SrMg3SnN4 (space group I41/a) was studied in r2SCAN shifted to the HSE06 gap, where its long-wavelength refractive index equals 2.27, its ε∞ equals 5.14, its n at 589 nm equals 2.41, its double refraction at long wavelengths equals 0.037, its birefringence at a wavelength of 589 nm equals 0.050 and its direct absorption onset at α = 1 μm⁻¹ equals 2.60 eV.
Within r2SCAN+rVV10, hafnium trisulphide (HfS3) (space group Cmcm) is found to have a nearest-neighbour S–S distance of 2.08 Å and a Hf–S nearest-neighbor distance of 2.58 Å.
ScTi5Ru6 (space group Immm) was studied in r2SCAN meta-GGA, where its C44 equals 85.0 GPa, its C55 equals 154 GPa and its C66 equals 84.7 GPa.
Within r2SCAN meta-GGA, MgO13Te6 (space group R-3) is found to have a VB1–VB2 splitting of 0.00 eV.